crystal & space group & system & functional & remark & result \\
\hline
alpha-quartz SiO2 & P3221 & point defect Cr_Si, charge 0, spin 1, about C2 symmetry, nucleus: O with 1 Si at 1.62 Å and 1 Cr at 1.74 Å, 1.74 Å from the atom with the most spin, mean of 2 alike, the higher in isotropic coupling's size of 2 such & hybrid DFT (HSE06) & - & ¹⁷O Fermi contact term 1.77 MHz; ¹⁷O axial hyperfine parameter b with A∥ = a + 2b 3.12 MHz; ¹⁷O nuclear quadrupole coupling e²Qq/h -4.39 MHz; quadrupole asymmetry parameter 0.45; local spin population from Voronoi analysis 0.039 electrons; integrated p spin density inside the atomic PAW sphere 0.019 electrons \\
amorphous InGaZnO4 of low density (5.53 g/cm³) & - & O atom (bonded to 2 In and 2 Ga at 1.89 to 2.39 Å), defect-free, quenched sample 5 & HSE06 on r2SCAN geometries & such values missed their lab check; a learned potential made the glass & ¹⁷O quadrupole coupling constant (C_Q) 3.34 MHz \\